monoclinic HfO2, vanadium dopant on a Hf site, total magnetization (μB): 2 for q = -1, 3 for q = -2 / hybrid DFT (HSE06) (remark: such values missed their lab check) / relaxation energy in charge state -1, from the equilibrium geometry of charge state -2: 1.08 eV / Huang–Rhys factor on the q = -1 potential energy surface, starting from the q = -2 structure: 23 / effective phonon energy at charge -1, -1/-2 configuration coordinate: 40 meV / relaxation energy in charge state -2, from the equilibrium geometry of charge state -1: 1.13 eV / Huang–Rhys factor on the q = -2 potential energy surface, starting from the q = -1 structure: 26 / effective phonon energy at charge -2, -1/-2 configuration coordinate: 37 meV